When Al5GaP4As2 (Cm) is calculated with r2SCAN, the ΔHf is -0.67 eV/atom.
We ran HSE06 on a neutral B interstitial defect (B(i)) in TaTi2C2Si (P-3m1) (supercell of 48 atoms) and found that its average DOS within approximately ±0.4 eV of the Fermi level is 0.241 states/eV per atom.